We ran r²SCAN on BeCN2 (Cmc21) (no spin) and found that its formation energy per atom is -0.60 eV per atom.
We ran r2SCAN+rVV10 on Li2MnN2 (I-4) and found that its formation energy per atom is -0.54 eV per atom.
When ReNClF5 (P21/m) is calculated with r2SCAN+rVV10, the formation energy per atom is -1.73 eV per atom.
We ran r²SCAN on ScPtSi (P-62m) and found that its formation energy per atom is -1.16 eV per atom.
We ran r2SCAN+U on SrSmFeO4 (I4mm) and found that its formation energy per atom is -2.89 eV per atom.
When MgMnIrSn (F-43m) is calculated with r²SCAN, the formation energy per atom is -0.26 eV per atom.
We ran r²SCAN on YbAcBe2Si2 (P63/mmc) and found that its formation energy per atom is -0.50 eV per atom.
When BaB2O3F2 (Pnc2) is calculated with GGA-PBE, the formation energy per atom is -2.90 eV per atom.
We ran GGA-PBE on Sc2OsSi (Fm-3m) and found that its formation energy per atom is -0.49 eV per atom.
When SiO(OH)F (P212121) is calculated with r2SCAN+rVV10, the formation energy per atom is -2.53 eV per atom.
When CONBr (Cmc21) is calculated with r2SCAN+rVV10, the formation energy per atom is -0.07 eV per atom.
We ran GGA-PBEsol on K2Ag4Cr3O12 (P1) and found that its formation energy per atom is -1.38 eV per atom.
When Ni7Ga9 (R3) is calculated with GGA-PBE, the formation energy per atom is -0.32 eV per atom.
As measured, SnBr2 (Pnma) has a formation enthalpy of -260.2 kJ/mol (298 K). We ran r²SCAN on tin(II) bromide (Pnnm) and found that its formation energy per atom is -0.79 eV per atom.
We ran r²SCAN on TmCrO3 (Pnma) and found that its formation energy per atom is -3.27 eV per atom.
When Na2YCo3O8 (R-3m) is calculated with r²SCAN, the formation energy per atom is -1.74 eV per atom.